Computed values

## BaSb2B2O7 (R32)
DFT-r2SCAN results
electron effective mass: 0.66 m_e

## PbCdSSe (No. 156)
MVS results
remark: doubtful
electron effective mass: 0.29 m_e

## MgCdZn2S4 (No. 111)
r2SCAN+D4 results
electron effective mass: 0.21 m_e

## Na2AgTlBr5Cl (P1)
DFT (LDA) results
remark: doubtful: the gap is so narrow that the bands may be inverted
electron effective mass: 0.37 m_e

## InAl3AsSb3 (No. 38)
DFT-PBEsol results
electron effective mass: 0.06 m_e

## Na2TlPBr6 (No. 148)
optPBE-vdW results
remark: doubtful
electron effective mass: 0.66 m_e

## CdBeSSe (No. 156)
AK13 results
electron effective mass: 0.47 m_e

## Cu4SnSiS6 (No. 8)
DFT-HSE06 results
electron effective mass: 0.25 m_e